DFT results

Within LDA, F4Ir (1 0 0) (Fdd2) (14.0 Å thick film) (remark: doubtful: it includes the strain energy of another functional's geometry) is found to have a surface energy of 1.2 J/m².
HfN4TiZr2 (11-20) (P-6m2) (7.7 Å thick film) was studied in HISS (remark: doubtful: it includes the strain energy of another functional's geometry), where its surface energy equals 2.5 J/m².
The (10-10) surface of PtAg5 (P-62m) (12.8 Å film) was studied in PBEsol, where its surface energy equals 1.2 J/m².
Within r2SCAN, Rh5Zn (1 0 1) (P4/mmm) (10.5 Å thick film) is found to have a surface energy of 2.3 J/m².
Ba2Se3 (0 0 1) (P-1) (13.0 Å thick film) was studied in PET-OMAD-S (machine-learned potential), where its surface energy equals 0.3 J/m².
Within SG4, B2CLu (1 0 0) (Pbam) (13.3 Å thick film) (remark: doubtful: it includes the strain energy of another functional's geometry) is found to have a surface energy of 2.9 J/m².
Fe2NbTi3 (1 1 0) (P4/mmm) (8.3 Å thick film) was studied in PBEsol, where its surface energy equals 2.4 J/m².
Within MACE-MPA-0 (machine-learned potential), Ba2LaO6Rh (1 1 0) (Fm-3m) (9.0 Å thick film) is found to have a surface energy of 1.0 J/m².
Within PET-MAD-S 1.6 (machine-learned potential), GaS (1 0 0) (Pnnm) (10.4 Å thick film) is found to have a surface energy of 0.2 J/m².
Within OFR2, Au2Pd3Sn2 (0 0 1) (C2/m) (19.6 Å thick film) (remark: doubtful: it includes the strain energy of another functional's geometry) is found to have a surface energy of 0.9 J/m².
Pt5W (0 1 0) (Cmmm) (17.6 Å thick film) was studied in PBEsol, where its surface energy equals 2.0 J/m².
Within HISS, Cd3S3TeZn (0 1 0) (Cm) (6.2 Å thick film) (remark: doubtful: it includes the strain energy of another functional's geometry) is found to have a surface energy of 0.3 J/m².
Pd4RuTi3 (1 1 0) (P4/mmm) (6.7 Å thick film) was studied in HSE06 (remark: doubtful: it includes the strain energy of another functional's geometry), where its surface energy equals 1.9 J/m².
Within AM05, the (100) surface of Sc2Pd2Ga (Immm) (4.3 Å film) (remark: doubtful: it includes the strain energy of another functional's geometry) is found to have a surface energy of 1.6 J/m².
HfPo (11-20) (P63/mmc) (5.6 Å thick film) was studied in HSE06 (remark: doubtful: it includes the strain energy of another functional's geometry), where its surface energy equals 0.7 J/m².
Within r2SCAN, ordered Hf1.5Ti0.5Pd (1 1 0) (P4mm) (6.8 Å thick film) is found to have a surface energy of 2.0 J/m².